Calculated properties

1. sinoite (disilicon dinitride oxide), Rh at the Si position: DD-RSH-CAM Rh–O nearest-neighbour bond length for charge -1 1.94 Å, off-centre displacement of the Rh atom at charge -1 0.38 Å, Rh–O nearest-neighbour bond length for charge -2 1.98 Å, off-centre displacement of the Rh atom at charge -2 0.27 Å, Rh–N nearest-neighbour bond length for charge -3 2.04 Å, off-centre displacement of the Rh atom at charge -3 0.70 Å